Computed values

compound; space group; theory; result
Hg2Cr2TiS6; #12; r2SCAN+rVV10; "Cr–S nearest-neighbor distance 2.37 angstrom; Ti–S nearest-neighbor distance 2.43 angstrom; Hg–S nearest-neighbor distance 2.60 angstrom"
Hf3Zr3FeTe2; #189; r2SCAN meta-GGA; "magnetisation μ0M 0.090 T; electron spin polarisation at εF -7 %"